monoclinic gallia, Mg–Ge complex (MgGa–GeGa), charge +1, spin 1/2, on the Ga site with 4 O at a mean 1.84 Å and the Ga site with 6 O at a mean 2.00 Å, about C1 symmetry, nucleus: Ga with 4 O at 1.82 to 1.91 Å, 3.27 Å from the atom with the most spin by HSE (remark: the isotropic part lacks core polarization) => ⁶⁹Ga isotropic hyperfine coupling -39.6 MHz, ⁶⁹Ga anisotropic hyperfine parameter b (A∥ = a + 2b) 0.58 MHz